First-principles data

r²SCAN ΔSCF on r²SCAN+rVV10 geometries predicts that a surface Si atom (bonded to 3 Si, and to O of the adsorbate; 0.3 Å below the adsorbate-free surface's top heavy atom) beside the adsorbed product of the step MoO2Cl2 → MoO2Cl* + Cl* on bare Si(100) p(2×2) surface with tilted dimers (adsorbed at a surface density of 0.85 × 10¹⁴ per cm²) (remark: its lab check passed, but had no case like this; the product may have lower forms) has an initial-state part of the Si 2p3/2 shift (relative to the substrate's own line) of 0.60 eV.
r²SCAN ΔSCF on r²SCAN+rVV10 geometries gives a Si atom (bonded to O and 3 C) of intact adsorbed SiMe3(OMe) on bare NiSi(010), in the setting Pnma, whose b is the shortest axis (coverage 0.89 per nm²) (remark: its lab check passed, but had no case like this; the thin slab distorts; the surface is metastable, as it has a lower form) an initial-state part of the Si 2p3/2 shift (relative to the substrate's own line) of 0.68 eV.